Compound  Space group  Case  Theory  Remark  Result
orthorhombic WRuO5  Amm2  (100) plane strained biaxially by -0.75%  PET-OMat-S (machine-learned potential)  -  E(ε) − E(0) 2.019 meV/atom; avg. in-plane stress (+ = tension) -3.413 GPa
YSc2InN4  I-4m2  -1.2% biaxial strain in the (110) plane  GGA-PBE  -  E(ε) − E(0) 4.629 meV/atom; avg. in-plane stress (+ = tension) -4.732 GPa
ScCuS2  P3m1  -2.4% uniaxial strain along [0001], other dimensions held  MACE-MPA-0 (machine-learned potential)  -  E(ε) − E(0) 5.088 meV/atom; σ (uniaxial, tension positive) -3.781 GPa
monoclinic Al4N3F3  C2  (001) plane strained biaxially by -1%  PET-OMAD-S+D3(BJ) (machine-learned potential)  -  E(ε) − E(0) 2.190 meV/atom; avg. in-plane stress (+ = tension) -3.753 GPa
orthorhombic Al2Ga3As2Sb3  Imm2  [001], [010] shear strain component = +3.6%  GGA-PBEsol  -  E(ε) − E(0) 4.521 meV/atom; shear stress component 1.524 GPa
tetragonal SnPb4Se5  I4/mmm  (001) plane strained biaxially by +3%  GFN1-xTB (tight binding)  -  E(ε) − E(0) 38.34 meV/atom; avg. in-plane stress (+ = tension) 7.537 GPa
ZrMoC2  P4/mmm  -0.75% biaxial strain in the (001) plane  GGA-PBEsol  doubtful  E(ε) − E(0) 3.211 meV/atom
orthorhombic Ti2LaNaO6  Amm2  [010], [001] shear strain component = +3.6%  MACE-MPA-0 (machine-learned potential)  -  E(ε) − E(0) 2.785 meV/atom; shear stress component 2.278 GPa
orthorhombic TiBaO3  -  (001) plane strained biaxially by +3%  MACE-MPA-0 (machine-learned potential)  -  E(ε) − E(0) 20.80 meV/atom; avg. in-plane stress (+ = tension) 7.670 GPa
rhombohedral Hf2ZnMgO6  R3  (11-20) plane strained biaxially by -0.5%  r²SCAN  -  E(ε) − E(0) 0.630 meV/atom; avg. in-plane stress (+ = tension) -1.609 GPa
rhombohedral AlY3O6  R3  (0001) plane strained biaxially by +1.6%  CHGNet 0.3.0 (machine-learned potential)  -  E(ε) − E(0) 5.677 meV/atom; avg. in-plane stress (+ = tension) 4.445 GPa
CdZn3O4  Cm  +2.25% biaxial strain in the (001) plane  SevenNet-l3i5 (machine-learned potential)  -  E(ε) − E(0) 6.132 meV/atom; avg. in-plane stress (+ = tension) 3.274 GPa
cubic TiSnBa2O6  Fm-3m  (001) plane strained biaxially by +2%  LDA  -  E(ε) − E(0) 11.21 meV/atom; avg. in-plane stress (+ = tension) 6.567 GPa
WSe3  P4/mbm  +1.5% biaxial strain in the (001) plane, other dimensions held  GFN1-xTB (tight binding)  doubtful: it relaxed to a cell whose proportions differ from the given one's by over 8%  E(ε) − E(0) 1.061 meV/atom; avg. in-plane stress (+ = tension) 0.329 GPa
orthorhombic Hg2Cd2SeSTe2  Pmm2  (010) plane strained biaxially by -0.75%  PBE+D4  -  E(ε) − E(0) 0.767 meV/atom; avg. in-plane stress (+ = tension) -0.506 GPa
wurtzite GaN  P63mc  (0001) plane strained biaxially by -0.75%  GGA-PBEsol  -  E(ε) − E(0) 1.814 meV/atom; avg. in-plane stress (+ = tension) -3.309 GPa
alpha-HgI2  P42/nmc  -1.2% biaxial strain in the (001) plane  PET-OMAD-S+D3(BJ) (machine-learned potential)  -  E(ε) − E(0) 0.618 meV/atom; avg. in-plane stress (+ = tension) -0.228 GPa
HfTi3N4  C2/m  -3% biaxial strain in the (100) plane  GFN1-xTB (tight binding)  -  E(ε) − E(0) 22.64 meV/atom; avg. in-plane stress (+ = tension) -13.91 GPa
NaCrSe2  R-3m  +4.5% shear strain between [0001] and [1-100]  PET-OMat-S (machine-learned potential)  -  E(ε) − E(0) 3.335 meV/atom; shear stress component 1.146 GPa
Sn3SiGe4  P3m1  +2% uniaxial strain along [0001]  GFN1-xTB (tight binding)  -  E(ε) − E(0) 2.940 meV/atom; σ (uniaxial, tension positive) 1.524 GPa
rhombohedral Ge2BiSb3Te8  R3m  (0001) plane strained biaxially by +1.5%  rev-vdW-DF2  -  E(ε) − E(0) 2.902 meV/atom; avg. in-plane stress (+ = tension) 0.989 GPa
GeSnS2Se2  -  ultrathin sheet, isotropic in-plane strain of +2.4%  r²SCAN  -  E(ε) − E(0) 12.45 meV/atom; avg. in-plane σ2D (tension > 0) 2.161 N/m
trigonal Al2InSb3  P3m1  +1.5% uniaxial deformation along [1-100]  GGA-PBEsol  -  E(ε) − E(0) 1.544 meV/atom; σ (uniaxial, tension positive) 1.013 GPa
Cs2KInI6  Fm-3m  +2.4% biaxial strain in the (001) plane, other dimensions held  r²SCAN  -  E(ε) − E(0) 4.840 meV/atom; avg. in-plane stress (+ = tension) 0.643 GPa
Ba2TiZrO6  P4/mmm  -2% uniaxial strain along [100]  r²SCAN  -  E(ε) − E(0) 4.831 meV/atom; σ (uniaxial, tension positive) -5.648 GPa
hexagonal LaBr3  P63/m  +1.2% biaxial strain in the (0001) plane  vdW-DF2  -  E(ε) − E(0) 0.746 meV/atom; avg. in-plane stress (+ = tension) 0.280 GPa
TiSn2S6  P-3m1  +0.8% biaxial strain in the (0001) plane  CHGNet 0.3.0+D3(BJ) (machine-learned potential)  -  E(ε) − E(0) 0.915 meV/atom; avg. in-plane stress (+ = tension) 0.777 GPa
hexagonal Mg3Sr  P63/mmc  (0001) plane strained biaxially by +0.75%  r²SCAN  doubtful  E(ε) − E(0) 0.229 meV/atom
rutile SnO2  -  (001) plane strained biaxially by +2.4%  PET-OMat-S+D3(BJ) (machine-learned potential)  -  E(ε) − E(0) 11.78 meV/atom; avg. in-plane stress (+ = tension) 6.037 GPa
orthorhombic Zn2CdO3  Cmc21  ε_biax = +2% in the (001) plane, all other strains zero  MACE-MPA-0 (machine-learned potential)  -  E(ε) − E(0) 8.322 meV/atom; avg. in-plane stress (+ = tension) 4.671 GPa
monoclinic NiFeP  Pm  (010) plane strained biaxially by +1%  PET-OMat-S (machine-learned potential)  -  E(ε) − E(0) 2.099 meV/atom; avg. in-plane stress (+ = tension) 2.951 GPa
Pt2SnS2Te3Se  -  ultrathin sheet, uniaxially strained by -1.2% along a shortest lattice vector  PET-MAD-S 1.6 (machine-learned potential)  -  E(ε) − E(0) 1.187 meV/atom; uniaxial stress (tension positive) -0.754 N/m